Calculated properties

compound & space group & case & lab value & functional & remark & result \\
\hline
GeCSi$_{6}$ & Pm, #6 & - & - & PBEsol & doubtful: it includes the strain energy of another functional's geometry & energy of mixing from GeSi3 and CSi3 in the P2/m structure 22.09 meV/atom \\
PtS & P42/mmc & N substituting for S, 1 in 16 & - & PET-OMat-S (machine-learned potential) & - & substitution energy 2.82 eV \\
ordered Ta$_{0.5}$Nb$_{0.5}$ & Cmmm, #65 & - & - & PBE & doubtful: it includes the strain energy of another functional's geometry & energy of formation 0.01 eV/atom \\
rock-salt CsCl & - & neutral vacancy on the Cs sublattice (VCs), 32-site supercell & - & PBEsol & - & mean outward shift of the defect site's first shell of neighbours 0.169 Å; largest shift of a host atom 0.169 Å \\
Li$_{2}$MgZrO$_{4}$ (1 0 0) surface & I$\bar{4}$m2, #119 & 10.5 Å thin film & - & r²SCAN & - & surface energy 1.04 J/m2 \\
ordered Mg$_{0.5}$Zn$_{0.5}$O & P3m1, #156 & neutral Mg on the Zn site (MgZn) (site 1 of 2), 32-site supercell & Mg0.5Zn0.5O (alloy): band gap = 4.5 eV (film, metastable solid solution) & PBEsol+D3(BJ) & - & theoretical widest gap near the Fermi level 1.750 eV; theoretical gap between filled and empty levels 1.750 eV \\
Sn3SSe2 & P-3m1 & (10-10) surface, 7.2 Å film & - & LDA & - & electron affinity 4.66 eV \\
Hf$_{2}$ZrS$_{5}$Se & P3m1, #156 & As replacing S (AsS) (site 4 of 5), 1/20 substitution & - & r²SCAN+rVV10 & doubtful & net spin moment of the cell 0.344 μB; largest spin moment on one atom 0.061 μB \\
TaWSe$_{4}$ & C2/m, #12 & 2D slab, 2-layer-thick film & - & PBE+D3(BJ) & - & work function 5.32 eV \\
Ca$_{2}$Mg$_{2}$OF$_{6}$ & Pmmn, #59 & - & - & SevenNet-0 (machine-learned potential) & - & volume 13.0 Å³/atom \\
GeSi$_{2}$N$_{4}$ & P2$_{1}$/m, #11 & neutral H interstitial (H$_\text{i}$), 28 atoms per supercell, pure elements as reference & - & PBE+D3 & doubtful: it includes the strain energy of another functional's geometry & defect formation energy 2.62 eV \\
W (1 1 1) surface & - & 3.6 Å thin film & W (Im-3m): mean surface energy = 2.9 J/m² (crystal-vapor) & PBEsol & - & surface energy 3.89 J/m2 \\
ordered KMgSb$_{0.75}$As$_{0.25}$ & I4mm, #107 & - & - & PBEsol & - & transverse speed of sound in a polycrystal 2.245 km/s; elastic Debye temperature 237.9 K \\
MgHgZnTe$_{3}$ (11$\bar{2}$0) surface & P3m1, #156 & 9.0 Å thin film & - & PBE & - & theoretical band gap 1.78 eV \\
La$_{3}$Si$_{2}$ & P4/mbm, #127 & - & - & PBE & - & volume 28.2 Å³/atom \\
ordered WSe$_{1.5}$Te$_{0.5}$ & P3m1, #156 & neutral H interstitial (H$_\text{i}$), 24 atoms per supercell, pure elements as reference & - & rev-vdW-DF2 & - & defect formation energy 1.15 eV \\
ordered ThSi$_{0.5}$Ge$_{0.5}$O$_{4}$ & I$\bar{4}$m2, #119 & - & - & r²SCAN & - & density 6.875 g/cm³; mean distance to the nearest neighbour 1.809 Å; lattice constant a 7.210 Å; lattice constant c 6.437 Å; mean distance from Si to its 4 nearest neighbours 1.644 Å; mean distance from Ge to its 4 nearest neighbours 1.749 Å \\
NiCu & Pm-3m & - & - & PBEsol & - & energy of formation 0.09 eV/atom \\
AsPS$_{3}$ & P2$_{1}$/c, #14 & 2D slab, 1L nanosheet & - & HSE06@PBE & - & theoretical smallest direct gap 3.306 eV \\
antimonselite (Sb$_{2}$Se$_{3}$) & - & 2D slab, 1L nanosheet & bulk Sb2Se3 (orthorhombic, Pnma): band gap = 1.2 eV & rev-vdW-DF2 & - & theoretical band gap 0.80 eV \\
Sr$_{2}$ZrSnO$_{6}$ & P4/mmm, #123 & - & - & PBEsol & - & energy of formation -2.85 eV/atom \\
ordered LiTa$_{0.5}$Nb$_{0.5}$O$_{3}$ & R3, #146 & - & - & LDA & - & volume 10.2 Å³/atom \\
Hg3Te2Br2 & I213 & neutral Br vacancy, 28-atom cell, from the pure elements & - & PBEsol & - & defect formation energy 1.90 eV \\
Cd$_{3}$S$_{2}$Se & Cm, #8 & - & - & HSE06@PBE & - & theoretical band gap 1.69 eV \\
ordered Si$_{0.25}$Ge$_{0.75}$C & P$\bar{4}$3m, #215 & - & - & WC & doubtful: it includes the strain energy of another functional's geometry & energy of mixing from SiC and GeC in the F-43m structure 6.389 meV/atom \\
Ti$_{3}$Nb$_{2}$N$_{5}$ & C2/m, #12 & C replacing N (CN) (site 3 of 3), 1/15 substitution & - & PBEsol & - & density of states within about 0.4 eV of the Fermi level 0.412 states/eV per atom \\
NbBi (1 1 0) surface & I4$_{1}$md, #109 & 6.8 Å thin film & - & HSE06 & doubtful: the step to a band edge, which was taken from another method's bands, may not hold here & theoretical band gap 0.00 eV \\
TiCoBi & F-43m & (110) surface, 8.4 Å film & - & r²SCAN & - & surface energy 1.51 J/m2 \\
cubic NbC (0 0 1) surface & - & 6.7 Å thin film & - & r²SCAN & - & density of states within about 0.2 eV of the Fermi level 0.370 states/eV per atom \\
CoMoS$_{2}$Se$_{2}$ & Cm, #8 & 2D slab, 1L nanosheet & - & r²SCAN+rVV10 & - & work function 5.22 eV \\
ilmenite-type MgSnO$_{3}$ & R$\bar{3}$, #148 & - & - & LDA & - & volume 11.0 Å³/atom \\
ordered Sr$_{0.5}$Ca$_{0.5}$CO$_{3}$ & Pmc2$_{1}$, #26 & neutral vacancy on the O sublattice (VO) (site 1 of 4), 40 atoms per supercell, pure elements as reference & - & RPBE & doubtful: it includes the strain energy of another functional's geometry & defect formation energy 4.31 eV \\